Within LAK, ordered Mg0.5Hg0.5GeP2 (space group I-4, #82) (-1.2% axial strain in the [001] direction) is found to have an onset of strong absorption (10 per μm) of 2.462 eV, a reflectance at 589 nm of 33.04 %, a refractive index at 589 nm of 3.699, an extinction coefficient at 589 nm of 0.131, a refractive index at 193 nm of 1.749 and an extinction coefficient at 193 nm of 2.386.

Within B1WC, CoRb3H6 (space group Fm-3m, #225) is found to have an onset of strong absorption (10 per μm) of 5.665 eV, a reflectance at 589 nm of 8.095 %, a refractive index at 589 nm of 1.795, an extinction coefficient at 589 nm of 0.000, a refractive index at 193 nm of 2.232 and an extinction coefficient at 193 nm of 1.516.

SrCuSeF (space group P4/nmm) (-1.5% biaxial strain in the (001) plane) was studied in PBEsol, where its onset of strong absorption (10 per μm) equals 2.655 eV, its reflectance at 589 nm equals 24.60 %, its refractive index at 589 nm equals 2.943, its extinction coefficient at 589 nm equals 0.256, its refractive index at 193 nm equals 2.704 and its extinction coefficient at 193 nm equals 2.082.

Within PBEsol, InAl2As3 (space group Cm) (Imm2 order) is found to have an onset of strong absorption (10 per μm) of 2.210 eV, a reflectance at 589 nm of 37.94 %, a refractive index at 589 nm of 4.181, an extinction coefficient at 589 nm of 0.326, a refractive index at 193 nm of 1.030 and an extinction coefficient at 193 nm of 2.490.